Calculated properties

| formula | symmetry | theory | density of states at the Fermi level [per eV per atom] |
|---|---|---|---|
| PtRhTe2 (platinum rhodium telluride) | Amm2 | r2SCAN meta-GGA | 0.49 |
| La3Cu7Si4 (lanthanum copper silicide) | C2/m | r2SCAN meta-GGA | 0.36 |
| Hg2SnSiAs4 | I-4 | r2SCAN+rVV10 | 0.002 |
| PdGaGe (palladium gallium germanide) | F-43m | r2SCAN meta-GGA | 0.30 |
| Cu-Zn-Ga compound Cu2Zn5Ga12 | C2/m | r2SCAN meta-GGA | 0.27 |
| Co2MnS4 | Imma | r2SCAN meta-GGA | 0.27 |
| Rh2PdInB (rhodium palladium indium boride) | P4/mmm | r2SCAN meta-GGA | 0.098 |
| Ba2NbS4 (barium niobium sulfide) | I4/mmm | r2SCAN+rVV10 | 0.29 |
| Sc5CSe4 | I4/m | r2SCAN meta-GGA | 0.45 |
| AgPd6Se8 | R-3 | r2SCAN meta-GGA | 0.51 |
| Sr-Mg-Au compound SrMg3Au3 | P6_3/m | r2SCAN meta-GGA | 0.28 |
| Mg-Pd-Zn compound MgPdZn6 | C2/m | r2SCAN meta-GGA | 0.24 |
| Zr-Ta-Ru compound ZrTa2Ru3 | P4/mmm | r2SCAN meta-GGA | 0.65 |
| La-Au-In compound LaAuIn3 | I4mm | r2SCAN meta-GGA | 0.28 |
| Sc-Rh-Cu-Ag compound Sc4Rh2CuAg | R-3m | r2SCAN meta-GGA | 0.61 |
| Rb2CdUTe4 (rubidium cadmium uranium telluride) | P2/m | r2SCAN+rVV10 | 0.28 |
| Zr-Zn compound Zr8Zn | I4/mmm | r2SCAN meta-GGA | 1.07 |
| Sr2PdAgP2 | P-6m2 | r2SCAN meta-GGA | 0.20 |
| Ta2Ni3Pt4 | C2/m | r2SCAN meta-GGA | 0.60 |
| Ba2ThIrO6 (barium thorium iridium oxide) | Fm-3m | r2SCAN meta-GGA | 0.41 |
| ScIrPdIn | F-43m | r2SCAN meta-GGA | 0.47 |
| ScFe3Rh4 | P4/mmm | r2SCAN meta-GGA | 0.67 |
| Sc-Ag-Zn compound ScAg7Zn5 | Imm2 | r2SCAN meta-GGA | 0.40 |
| TaGaAl2 | I4/mmm | r2SCAN meta-GGA | 0.13 |